Computed values

Within r²SCAN, calcite-type GaBO3 [R-3c] (on the lattice of IrBO3) is found to have a median energy of optical excitations of 11.14 eV. Ca2LaAgS4 [P2/m] was studied in GGA-PBEsol, where its lattice parameter along the a axis equals 6.753 Å, its unit-cell edge length b equals 4.062 Å, its lattice constant c equals 7.015 Å, its mass per unit volume equals 4.173 g/cm3, its average nearest-neighbour interatomic distance equals 2.802 Å and its conventional-cell β equals 109.8 °. NbV5 [P-3m1, trigonal] was studied in MACE-MPA-0 (machine-learned potential), where its E_f equals 0.03 eV/atom. Lu6SSeTe [Cm, monoclinic] was studied in PET-OMat-S (machine-learned potential), where its modulus of rigidity (Hill average) equals 28.45 GPa, its polycrystalline Young's modulus (Hill) equals 71.80 GPa, its ν_VRH equals 0.262, its polycrystalline longitudinal sound velocity equals 3.059 km/s, its transverse acoustic velocity vT in polycrystalline form equals 1.737 km/s and its Debye temperature (elastic) equals 196.1 K. S3Sb4Se2Te [P3m1, trigonal] (under uniaxial strain of +1.5% in the [1-100] direction, other dimensions fixed) was studied in r2SCAN+D3(BJ), where its computed Eg^dir equals 0.560 eV. Within HSE06@PBE, a sheet of SnS2 (+3% biaxial strain in its plane) is found to have an ionization potential (IP) of 7.55 eV. Al12Cr [Im-3, cubic] was studied in GGA-PBEsol (remark: without LO-TO splitting), where its maximum zone-center phonon frequency (no LO-TO splitting) equals 368 cm^-1. NbSb2Si2Zr [P4mm, tetragonal] was studied in PET-OMAD-S (machine-learned potential), where its lowest zone-centre optic mode frequency (negative when imaginary) equals 103.2 cm^-1.